DFT results

| Formula | Space group | Case | Method | Electron effective mass [m0] |
|---|---|---|---|---|
| Hf2Zr3O10 | R-3m | -2% axial strain in the [0001] direction | PBE | 0.92 |
| Hf2ZrTiO8 | P-42m | -2.4% equibiaxial strain in (001) | PW91 | 2.15 |
| Ga2PAs | P3m1 | - | LDA | 0.15 |
| Zn6S4TeSe | R3 | - | PBE+D3 | 0.16 |
| Y3AlO6 | R-3 | - | LDA | 1.92 |
| aluminium antimonate | P3_121 | - | LAK | 0.46 |
| NaNbN2 | R-3m | +3% biaxial strain in the (0001) plane, other dimensions held | SCAN | 0.71 |
| Rb3NaLi4S4 | P-43m | - | PBE | 0.35 |